Computed values

- NiCoSi4 in #166, Al_{Si} defect (10-fold site), 1 in 16: PBEsol cell length a 3.783 Å, length of lattice vector c 18.55 Å, average distance from the dopant site to its 10 nearest neighbors 2.536 Å, ΔV_atom/V_atom 0.921 %
- AlGa3P2As2 in R3m: GFN1-xTB (tight binding) highest phonon frequency at q = 0 for the cell used in the calculation 400.8 cm-1
- PdCoFe2 (110) in #123, 5.8 Å film: LDA DOS within ~0.2 eV of E_F 0.766 states/eV per atom, electron spin polarization in an energy window around E_F -59.44 %, highest spin moment of any atom 3.016 μ_B
- Ga3Hf5 in #193, Ge_{Ga} defect, 16.7% Ge: PBEsol cell length a 7.942 Å, length of lattice vector c 5.594 Å, average distance from the dopant site to its 11 nearest neighbors 2.932 Å, ΔV_atom/V_atom -0.585 %
- TaScC2 in #166, neutral Ta_{Sc} defect, 28-atom cell: PBE average outward displacement of the defect's nearest neighbors -0.056 Å, maximum change in position of a host atom 0.057 Å
- ScGe2NbO8 in I-4, neutral Ge vacancy (site 1 of 2), 24-atom cell, from the pure elements: optB88-vdW (remark: doubtful: it includes the strain energy of another functional's geometry) energy of formation 9.55 eV
- Ti2NO in #166: PBE (remark: doubtful: it includes the strain energy of another functional's geometry) formation energy per atom -2.13 eV atom⁻¹
- In4NPAs2 (010) in #8, 6.2 Å film: PBE conduction band minimum below the vacuum level 4.39 eV
- BN (boron nitride) in #187, freestanding sheet, 2 layers: vdW-DF-cx m_h* (harmonic average over directions) 1.375 m0
- AlScYN3 in #1, Ti_{Sc} defect (site 2 of 2), 1 in 4: r2SCAN ΔE_sub 0.81 eV
- Mn3Ir in P63/mmc, (0001) surface, 5.9 Å film: PBE (remark: doubtful) DOS within ~0.2 eV of E_F 1.630 states/eV per atom
- Sn4S6TeSe in #160: PBEsol polycrystalline transverse sound velocity 2.172 km s⁻¹, Debye temperature Θ_D from the average sound velocity 246.3 K